In5As2Sb3 (space group C2/m), neutral In vacancy (next to 3 As and 3 Sb), 30-atom cell, from the pure elements
functional: r2SCAN
defect formation energy: 0.46 eV

AgTi3S6 (space group P-31c), Br_S, 1 in 24
functional: PET-OMat-S (machine-learned potential)
substitution energy: -0.13 eV

AlNi5SeS (space group Cmcm)
functional: r²SCAN+rVV10
mean distance from S to its 4 nearest neighbours: 2.174 Å

(001)-oriented CrCa3N3 surface (space group Cmcm), 10.0 Å film
functional: HSE06
net moment: 0.14 μB per atom

(100)-oriented Li3BrI2 surface (space group Imm2), 10.9 Å film
functional: optB86b-vdW
ionization potential: 6.65 eV

Y6Sb5Se (space group C2/m), (010) surface, 12.8 Å film
functional: HSE03
work function: 3.86 eV

GaRhMg4 (space group I4/mcm), Pb_Ga, 1 in 4
functional: SevenNet-0 (machine-learned potential)
substitution energy: 0.69 eV

(110)-oriented PtRhScY surface (space group P4mm), 4.7 Å film
functional: r²SCAN+SOC
remark: doubtful
density of states within about 0.2 eV of the Fermi level: 0.688 states/eV per atom

(010)-oriented AgAu3Sr2 surface (space group Cm), 7.1 Å film
functional: HSE06
remark: doubtful: it includes the strain energy of another functional's geometry
surface energy: 0.74 J/m²

SbGaS2Te (space group Cc), (010) surface, 9.3 Å film
functional: HSE06
ionization potential: 5.83 eV

In5AlP3Sb3 (space group Cm), Bi substituting for Sb (next to 4 In), 1 in 9
functional: HSE06
calculated widest gap near the Fermi level: 0.436 eV
calculated gap between filled and empty levels: 0.436 eV

(110)-oriented beta-cristobalite-type germanium(IV) oxide surface (space group I-42d), 9.0 Å film
functional: r2SCAN
mean distance to the nearest neighbour: 1.716 Å
distance between the film's outermost nuclei: 8.626 Å
shortest distance between two atoms: 1.627 Å

In2ZnSc (space group Cmcm), V_Zn^{×}, 32-atom cell, from the pure elements
functional: PET-OMat-S (machine-learned potential)
defect formation energy: 0.49 eV

Zn3Cu2Nb (space group P4/mmm)
functional: r²SCAN+SOC
density of states within about 0.2 eV of the Fermi level: 0.364 states/eV per atom

Zn9Hf2Sc (space group C2/m)
functional: r²SCAN+SOC
calculated band gap: 0.00 eV

VNbMo2O10 (space group P4mm), neutral O vacancy (next to 1 Mo and 1 V), 28-atom cell, from the pure elements
functional: HSE06
remark: doubtful: it includes the strain energy of another functional's geometry
defect formation energy: 2.33 eV

(11-20)-oriented AlFe4VSi2 surface (space group R-3m), 5.9 Å film
functional: PBEsol
surface energy: 2.84 J/m²

(010)-oriented CoZr2Si2 surface (space group C2/m), 5.8 Å film
functional: r2SCAN
work function: 4.06 eV

ScInAl, (11-20) film, about 14 Å thick, with Ga for the outermost Al
functional: LDA
density of states within about 0.2 eV of the Fermi level: 0.531 states/eV per atom

NiSiGe (space group P4/mmm)
functional: r²SCAN+rVV10
calculated band gap: 0.00 eV

ZrTi2CrN4 (space group I4/mmm), V_Zr^{×}, 32-atom cell, from the pure elements
functional: PBEsol
defect formation energy: 3.86 eV

Mo5W11 (space group Pm), V_Mo^{×} (site 3 of 4), 32-atom cell, W-rich
functional: PBEsol
defect formation energy: 3.39 eV

Pt4ZnAu3 (space group Fmm2)
functional: PET-OMAD-S (machine-learned potential)
transverse speed of sound in a polycrystal: 1.385 km/s
elastic Debye temperature: 187.5 K

chalcopyrite cadmium silicon diarsenide (space group I-42d), W_Cd, 1 in 8
functional: r²SCAN+rVV10
remark: doubtful: it includes the strain energy of another functional's geometry
substitution energy: 3.53 eV